DFT results

Calculations on Ti4AuAsO2 in P-6m2 with r2SCAN yield a volume per atom of 13.3 Å³ per atom.